Calculated properties

## Sr8RuIr3 (Pm-3m)
HISS results
calculated band gap: 0.00 eV